Calculated properties

Compound, Symmetry, Case, Method, Remark, Result
gaseous Pt(NH2)3F3, -, -, ωB97M-V//ωB97X-D3(BJ), spin-contaminated, ground-state spin multiplicity (2S+1) 1
gaseous TaCl2, -, name: tantalum dichloride, G0W0@ωB97X-D3(BJ)//ωB97X-D3(BJ), not checked against measurements; a ground state's spin is unsure, "binding energy of occupied level 7 counted down from the HOMO, degenerate levels counted once 24.6 eV; binding energy of occupied level 8 counted down from the HOMO, degenerate levels counted once 25.1 eV"
wurtzite AlN, P63mc, "Mg_Al–Hf_Al complex, charge -1, spin 1/2, about Cs symmetry, nucleus: Hf with 5 N at 2.04 to 2.92 Å, part of the defect and with the most spin", DFT-HSE06, -, spin density integrated over the atom's Voronoi cell 0.315 electrons; N_s↑ − N_s↓ in the atom's PAW sphere 0.003 electrons; p contribution to the site's PAW-sphere spin magnetisation 0.014 electrons; d contribution to the site's PAW-sphere spin magnetisation 0.183 electrons
single Ru adatom at a close-packed step of Ag(100), -, -, transition-state theory on PBEsol with r2SCAN+rVV10's prefactor, "the same calculation in r2SCAN+rVV10 missed its lab check on barriers; the adatom is metastable, as it's lower once it enters or rearranges the surface", single-path rate of adatom descent at the step via the hopping mechanism at 25 °C 7.5e-11 s⁻¹; single-path rate of adatom descent at the step via the hopping mechanism at 100 °C 2.8e-06 s⁻¹; single-path rate of adatom descent at the step via the hopping mechanism at 250 °C 0.46 s⁻¹; single-path rate of adatom descent at the step via the hopping mechanism at 400 °C 360 s⁻¹
amorphous In-Zn-O with In:Zn = 1:1, -, "O atom (bonded to 3 In and 1 Zn; 3.34 Å from the defect) at interstitial H (charge -1; as a hydroxyl; nearest metals Zn at 2.4 Å, Zn at 2.5 Å, Zn at 2.6 Å, Zn at 2.8 Å and In at 3.3 Å)", DFT-r2SCAN, "such values missed their lab check; a learned potential made the glass; it may ionize in a larger cell; metals trap two of the electrons, and in HSE06 such forms are almost never as stable as charge +1", ¹⁷O quadrupolar coupling constant C_Q -1.75 MHz; quadrupolar asymmetry parameter η_Q 0.61
a-InGaZnO (In:Ga:Zn = 1:3:6), -, "O atom (bonded to 1 In, 1 Ga and 2 Zn; 2.81 Å from the defect) at interstitial H (charge -1; as H on metal; nearest metals In at 1.8 Å, Zn at 1.9 Å, Zn at 2.5 Å, Zn at 3.0 Å and Zn at 3.0 Å)", DFT-r2SCAN, "not checked against measurements; a learned potential made the glass; usually not the lowest form at this charge; without the cell's charged background, about 0.2 eV higher per unit of positive charge; with the core hole its sign may differ", initial-state O 1s core-level binding energy shift relative to the O average in the defect-free film -0.43 eV; change in the atom's initial-state O 1s binding energy on introducing the defect -0.34 eV
a single Mg adatom on Zn(0001), -, -, r2SCAN+rVV10, this method missed its lab check on barriers, adatom migration barrier for hopping in the most favorable direction 0.012 eV
the transition state of the gas-phase ligand exchange GeCl4 + SiF4 → GeCl3F + SiClF3, -, singlet path, ωB97X-D3(BJ), -, magnitude of ν_imag 102 1/cm; overall charge on the first reactant's atoms by Hirshfeld (stockholder) partitioning 0.18 e
elementary step HCOOH* → COOH* + H* on CO-covered Mo(321) with 9.0 preadsorbed CO per nm², -, in-plane cell area 1.11 nm², optB88-vdW//rev-vdW-DF2, "the same calculation in rev-vdW-DF2 missed its lab check on clean surfaces' barriers; the layer rearranges into a higher form than its reference, and a lower one may exist; the layer has a lower arrangement that the search missed; the search may have missed a lower arrangement of the layer", reverse activation barrier from the separately adsorbed products 0.88 eV
Fe_3 cluster adsorbed on Ti(0001), -, minimum-energy surface-parallel geometry, DFT-PBEsol, the program warned about an electronic state; the slab's magnetism may be an artefact; its magnetic state differs between methods, "d_min(Fe-Fe) in the cluster 2.44 Å; shortest distance to a surface Ti atom 2.24 Å; net Hirshfeld spin moment of the cluster 5.0 μ_B; adhesion energy of the cluster to the support, without cluster relaxation energy (positive = attractive) 10.36 eV"
"α-Al2O3(0001) after chlorination, with 5.1 terminal Cl/nm² and 5.1 bridging OH/nm²", -, "reaction O-H* + AlMe3 → O-AlMe2* + CH4 (first ligand exchange), in-plane supercell area of 1.37 nm²", r2SCAN+rVV10, -, position of the slab's highest filled level on the vacuum scale prior to the reaction step -8.76 eV; lowest unoccupied eigenvalue of the slab prior to the step (E_vac = 0) -2.81 eV; top of the slab's occupied states referenced to vacuum after the step once any gaseous product has left -8.05 eV; slab LUMO energy relative to vacuum after the reaction step (any gaseous product removed) -2.45 eV
"Ge(111), with one H on each top Ge atom, after replacing 7.2 H per nm² by Cl", -, "removal of one surface atom as GeCl4(g), 1.25 nm² cell", rev-vdW-DF2//r2SCAN+rVV10, not checked against measurements; an upper bound, "removal energy at the easiest site found, with any ligands taken from the surface 3.89 eV"
monoclinic HfO2, P21/c, "C on O's site next to Si on Hf's site, on the O site with 4 Hf neighbours at a mean 2.20 Å, net spin 0 μB at charge +2 and 1 μB at charge +1, in a metastable form at charge +2", HISS, "it has rearranged away from the named sites; one charge is never the lowest (negative U); the host also self-traps holes; such barriers missed their lab check, and real ones can be far lower", "hole capture barrier E_b (classical, CCD, initial charge state q = +1) 0.47 eV; E_b (Marcus), hole capture, q = +1 0.44 eV"
"monoclinic Hf0.75Zr0.25O2, space group P21/c, doped with lanthanum (6.25% of cation sites) and containing 1.56% compensating oxygen vacancies", -, "fully relaxed, single Hf23Zr7La2O63 SQS", DFT-PBEsol, not checked against measurements, theoretical energy gap (counting any defect levels) 3.48 eV
interstitial O near the interface of Al2SiO5 on GaN(0001), -, "4.6 Å into the amorphous Al2SiO5 from interface 2, the N face, (000-1), of GaN against Al2SiO5, bonded to 2 Al + 1 O at charge 0, bonded to 2 Al at charge -2", DFT-r2SCAN, one site in one model; shallow levels aren't counted; includes a wider rearrangement of the stack; the defect moves or rebonds away from this site; its depth differs with its charge, preferred charge state in the p-type limit (Fermi level at the GaN VBM) 0.00 e; stable defect charge state at E_F = E_C of GaN -2 e
amorphous In-Ga-O with In:Ga = 1:5, -, "Ga atom (with a share of the trapped electrons; neighbours O at 1.93, 1.97 and 2.00 Å; nearest metal Ga at 3.08 Å; 2.16 Å from the defect) at interstitial H (charge -1; as a hydroxyl; nearest metals Ga at 2.2 Å, Ga at 2.3 Å, In at 2.7 Å, Ga at 3.3 Å and Ga at 3.6 Å)", LAK on r2SCAN geometries, "such values missed their lab check; a learned potential made the glass; the structure isn't a minimum in HSE06; it may ionize in a larger cell; metals trap two of the electrons, and in HSE06 such forms are almost never as stable as charge +1", C_Q(⁷¹Ga) -24.3 MHz; quadrupolar asymmetry parameter η_Q 0.48
"transfer of one hydrogen atom from SiH3CH3* to the surface, leaving SiH2CH3*, on CoSi(100) (Co/Si-terminated, 3.4 preadsorbed CH2CHCH2/nm²)", -, in-plane cell area 1.17 nm², optB88-vdW//rev-vdW-DF2, "not checked against measurements; the layer rearranges into a higher form than its reference, and a lower one may exist", "reaction energy relative to isolated adsorbed species, without coadsorbate interactions 0.05 eV"
MgAl2O4 spinel, Fd-3m, "P_O, under the most favourable growth conditions for the dopant, Δμ_P = -0.18 eV and Δμ_O = -4.73 eV relative to the elemental phases", r2SCAN with HSE06 band edges, an unsure finite-size correction; not checked against measurements, charge-state +3 formation energy (E_F at the VB maximum) -3.47 eV
ferroelectric Pca2_1 Hf0.5Zr0.5O2(001) film sandwiched between Ag(111) electrodes under short-circuit conditions, -, "8 cation planes thick, ordered alloy, fcc Ag strained to fit the film, abrupt single-domain model, polarization counted from cubic fluorite, polarized from bottom to top, with one O moved from the film's outermost layer into the electrode at the bottom interface, one per 79 Å², neutral cell", LDA on r2SCAN+rVV10 geometries, the same calculation in r2SCAN+rVV10 missed its lab check, energy change on moving that oxygen atom into the electrode 2.83 eV
gaseous Mo(CO)5(SMe2), -, name: pentacarbonyl(dimethyl sulfide)molybdenum, binary-encounter-Bethe (BEB) theory on Hartree-Fock orbitals with an ωB97M-V threshold, not checked against measurements, total EI cross section (8 eV) 0.113 Å²; total EI cross section (10 eV) 1.09 Å²; total EI cross section (12 eV) 2.25 Å²; total EI cross section (15 eV) 4.02 Å²; total EI cross section (20 eV) 8.31 Å²; total EI cross section (30 eV) 16.6 Å²
Ni2Si, Pnma, "Re_Ni, most favorable crystallographically distinct site", optB86b-vdW on r2SCAN geometries, not checked against measurements, solution energy of Re relative to bulk Re and bulk Ni 1.03 eV
reaction Hf(MeCp)* → Hf(cyclo[C(CH2)CHCHCHCH])* + H* on Si-terminated HfSi(210) (axes b < c < a), -, -, harmonic transition-state theory on RPBE//rev-vdW-DF2, "the barrier may be too low, as DFT didn't follow the whole path", lg(k_fwd/s⁻¹) at 200 °C 3.2; lg(k_fwd/s⁻¹) at 300 °C 4.7; lg(k_fwd/s⁻¹) at 400 °C 5.8; log10 of the reverse reaction rate per site in s⁻¹ at unit coverages and 300 °C 6.6
metathesis reaction ZrH3Cl + BH3 → ZrH4 + BH2Cl in the gas phase, -, -, ωB97M-V//ωB97X-D3(BJ), not checked against measurements, molar reaction enthalpy Δ_rH at T = 298 K 122.9 kJ mol⁻¹; ΔG of reaction at 100 °C and 1 bar 123.4 kJ mol⁻¹; ΔG of reaction at 200 °C and 1 bar 123.6 kJ mol⁻¹; ΔG of reaction at 300 °C and 1 bar 123.8 kJ mol⁻¹; ΔG of reaction at 400 °C and 1 bar 124.1 kJ mol⁻¹
ordered Ga0.875Al0.125As, F-43m, "B_i, ordered alloy", r2SCAN with HSE06 band edges, "a lower state may be missing; spin-orbit coupling matters here, and is left out", charge-state transition level (+/-) referenced to the VBM 1.09 eV; charge-state transition level (+/-) under the CBM 0.40 eV
transition state of the gas-phase protolysis Nb((CH3)3CN)(N(CH3)2)3 + (CH3)2NNH2 → Nb(CH3N(CH3)NH)((CH3)3CN)(N(CH3)2)2 + HN(CH3)2, -, along the singlet reaction coordinate, ωB97X-D3(BJ), -, distance between the Nb and N atoms of the bond being broken 2.30 Å; Mayer bond order of the scissile niobium–nitrogen bond 0.43; distance between the H and N atoms of the bond being broken 1.20 Å; Mayer bond order of the scissile hydrogen–nitrogen bond 0.59; length of the forming Nb–N bond 2.28 Å; forming-bond Nb-N Mayer BO 0.56
InGaZnO4 (R3m) with P on 11.1% of the Ga sites (1.4×10²¹ cm⁻³), -, "crystal with Ga and Zn in separate layers, periodic array of neutral dopants, at the undoped r2SCAN lattice, site symmetry m, no spin-orbit coupling", TASK on r2SCAN geometries, "the same calculation in HSE06 missed its lab check; another form is close in energy, and other methods may prefer it", "theoretical E_g(charged) − E_g(neutral) for the undoped host with as many extra electrons in jellium -0.064 eV; optical bandgap increase of the undoped host with as many excess electrons in a homogeneous neutralizing background 1.755 eV; m*_opt (undoped host + jellium, same electron concentration) 0.624 m_0; bare plasma energy of the jellium-doped host at the same electron density 2.45 eV"
RuTi, Pm-3m, "N migration by the interstitial mechanism, under 1 bar each of NH3 and H2, as if the solution stayed dilute and no compound formed", RPBE + harmonic transition-state theory on rescaled r2SCAN geometries and vibrations, "not checked against measurements; beyond the dilute limit, so only a formal value", log₁₀ of the permeability Φ (atoms m⁻¹ s⁻¹) at 800 °C 12.2
uncoated wurtzite-phase ZnO (10-10), -, "ordered monolayer of the carboxylic acid C9H18O2 (R-COOH → RCOO* + H*, R = octyl, H* on a surface anion)", BEEF-vdW on rev-vdW-DF2 geometries, this kind of calculation missed its lab check, "packing density with the lowest energy per molecule among 2.98, 3.98 and 4.47 2.98 molecules/nm²"
c-BN, -, "Si_B, charge 0, spin 1/2, about C3v symmetry, nucleus: N with 4 B at 1.57 Å, 4.67 Å from the atom with the most spin", r2SCAN on HSE06 geometries, this charge is never the stable one; the cell is far too small for this state, ¹⁴N quadrupole coupling constant e²qQ/h -0.04 MHz; spin density integrated over the atom's Voronoi cell 0.004 electrons
amorphous In-Ga-Zn oxide (In:Ga:Zn = 1:3:2), -, "O atom (neighbours Ga at 1.91 Å (which has 4 O), Zn at 1.96 Å (4 O), Zn at 2.11 Å (4 O), In at 2.20 Å (5 O); 2.18 Å from the defect) at an O vacancy (charge +2; the missing O was bonded to 3 Ga and 1 Zn; nearest metals Ga at 2.1 Å, Ga at 2.3 Å, Ga at 2.3 Å, Zn at 2.4 Å and Ga at 3.0 Å)", r2SCAN with half a core hole, such values missed their lab check; a learned potential made the glass, E_onset(with defect) − E_onset(without defect) for the same atom's O K-edge absorption 0.08 eV; centre-of-gravity shift of the O K-edge absorption spectrum with respect to the same atom in the defect-free cell -0.26 eV
zinc-blende GaAs, F-43m, "Te_As–Ga_As complex, charge 0, spin 1/2, about Cs symmetry, nucleus: Ga with 4 Ga at 2.38 to 2.56 Å, part of the defect and with the most spin", r2SCAN on HSE06 geometries, the isotropic part lacks core polarization; in a test radical the isotropic part was over 25% off the all-electron value, Fermi contact term for ⁶⁹Ga -79.8 MHz; ⁶⁹Ga anisotropic hyperfine parameter b (A∥ = a + 2b) 74.2 MHz
aqueous [Hg(C5H7O2)(OH)], -, "linear, singlet, ligand bound by 1 C; ligand, in any protonation state: acetylacetonate", ωB97M-V/SMD//B3LYP-D4 with no outer waters, -, "HOMO eigenvalue -9.507 eV; LUMO energy level (E_LUMO, potentially a diffuse state) 0.209 eV; ΔG_solv (implicit solvent) -107.6 kJ mol⁻¹; magnitude of the dipole moment 7.24 D"